Calculated properties

Sn₂TeS₆ in P-31m, 2D slab, 4-layer stack; revTPSS; calculated minimum vertical band gap 1.645 eV